First-principles data

1. TaMn2Pt (No. 123): DFT (r2SCAN) main component V_zz of the EFG tensor at Pt 4.62 ×10²¹ V/m², EFG asymmetry parameter η at the Pt site 0.00
2. a-Ba0.7Sc0.3O1.15/GaN heterojunction: DFT (r2SCAN) (remark: a learned potential made the glass) dielectric film density 4.740 g/cm³, electronic dielectric constant of the gate insulator 3.518
3. MnFe3B4 (No. 25): r²SCAN + SOC local orbital moment on Mn for spin quantisation along the a axis 0.014 μ_B, orbital contribution to the Mn magnetic moment with spins oriented along the c axis 0.015 μ_B
4. ZrFe5Ga7 (No. 44): r²SCAN + SOC orbital contribution to the Zr magnetic moment with spins oriented along the c axis -0.013 μ_B, local orbital moment on Zr for spin quantisation along the a axis -0.016 μ_B
5. rubidium disilicate (No. 15), conduction electrons: r²SCAN + SOC S (300 K, doping 1e+20 cm⁻³) -66 μV K⁻¹
6. TiIrO4 (Cmmm): DFT (r2SCAN) absolute value of eQV_zz/h at the iridium nucleus 433 MHz, highest pure quadrupole resonance frequency of iridium 227 MHz
7. BiBr2Cl (No. 12): r²SCAN+rVV10 average on-site force constant of Bi 119 N/m, average on-site force constant of Br 53 N/m, average on-site force constant of Cl 51 N/m
8. BaLa2PtO5 (No. 127), Y_Ba, growth conditions giving the lowest defect formation energy: r²SCAN with HSE06 band edges formation energy ΔE_f with the Fermi level at the center of the bandgap 3.04 eV
9. LaNbO3(TeO3) (P-1), holes: HSE06 + SOC S (300 K, doping 1e+21 cm⁻³) 94 μV K⁻¹
10. Y3Zn2In (No. 123): DFT (r2SCAN) plasma frequency 3.31 eV, root-mean-square Fermi velocity 3.94 ×10⁵ m/s, product of electrical resistivity ρ and carrier mean free path λ 20.2 ×10⁻¹⁶ Ω m², minimum plasma frequency 2.70 eV, ω_p,max 3.57 eV, ρλ product along the best axis 17.9 ×10⁻¹⁶ Ω m²
11. SrPt4Bi (No. 216): DFT (r2SCAN) main component V_zz of the EFG tensor at Pt -23.4 ×10²¹ V/m², EFG asymmetry parameter η at the Pt site 0.00
12. Cd2Si2As3P (No. 5): DFT (r2SCAN) √⟨u_a²⟩ of Cd at 298 K 0.123 Å, rms vibrational amplitude of Cd in the b direction at 298 K 0.114 Å, Cd c-axis RMS displacement at 298 K 0.115 Å, √⟨u_a²⟩ of Si at 298 K 0.085 Å, rms vibrational amplitude of Si in the b direction at 298 K 0.087 Å, Si c-axis RMS displacement at 298 K 0.087 Å